Computed values

Q: What does PET-OMAD-S (machine-learned potential) give for the (110) surface of YSc2In2N5 (space group I4/mmm) (film thickness 7.0 Å)?
A: The E_surf is 1.0 J/m^2.

Task: estimate the MACE-MPA-0 (machine-learned potential) result for Zr3Ir2RhAl3 (space group P-62m).
Answer: compression modulus 159 GPa

Q: What does r²SCAN give for a freestanding sheet of ordered Mg0.5Cd0.5I2 (space group P2/m) (2-layer-thick film)?
A: The calculated direct band gap is 2.804 eV.

Task: estimate the GGA-PBEsol result for InSiO3 (space group P-31m).
Answer: energy at which optical absorption first reaches 10 per micrometre 3.235 eV, spectral reflectance at 589 nm 14.21 %, refractive index at a wavelength of 589 nm 2.208, optical constant k at λ = 589 nm 0.061, refractive index at a wavelength of 193 nm 1.986 and optical constant k at λ = 193 nm 0.619